C$_{10}$H$_{18}$MnN$_2$O$_8$ (space group P2$_1$/c) by r2SCAN+rVV10 => shear modulus 8.9 GPa, Young's modulus 22.9 GPa, Poisson ratio 0.29, density 1.60 g/cm³, hydrostatic bulk modulus 17.3 GPa, universal anisotropy index 0.84
CuAu$_8$Zn$_2$ (space group C2/m) by r²SCAN (remark: metallic, and in good metals electrons carry most of the heat) => bulk over shear modulus 6.88, longitudinal sound speed 3.25 km/s, transverse sound speed 1.13 km/s, mean sound speed 1.29 km/s, Debye temperature 151 K, minimum lattice thermal conductivity 0.47 W/(m K)
Y2Pd3In5 (space group Cmc21) by r²SCAN => states at the Fermi level per eV per atom of its element (Y 4d) 0.71, states at the Fermi level per eV per atom of its element (Pd 4d) 0.18, states at the Fermi level per eV per atom of its element (In 5s) 0.059, states at the Fermi level per eV per atom of its element (In 5p) 0.38
LiY$_5$Mo$_2$O$_{12}$ (space group Cm) by r2SCAN+U => electron density of states mass 9.0 m_e, effective density of conduction states at 300 K 6.7e+20 per cm³, distance to the next conduction band of its spin 0.22 eV, hole density of states mass 17 m_e, effective density of valence states at 300 K 1.8e+21 per cm³, distance to the next valence band of its spin 0.05 eV
La$_2$Rh$_3$IrSb$_4$ (space group P$\bar{4}$m2) by r²SCAN => mean Bader charge (La) 1.59 e, mean Bader charge (Rh) -0.85 e, mean Bader charge (Ir) -1.04 e, mean Bader charge (Sb) 0.10 e
MnPtSe$_4$ (space group C2/m) by r2SCAN+rVV10 => bulk modulus 39 GPa
Rb$_3$Ag$_2$CdCl$_9$ (space group P$\bar{3}$m1) by HSE => calculated band gap 0.0 eV
CaGeI$_4$ (space group C2/m) by r2SCAN+SOC => valence spin splitting 0.00 meV, valence spin splitting coefficient α 0.00 eV Å, conduction spin splitting 0.00 meV, conduction spin splitting coefficient α 0.00 eV Å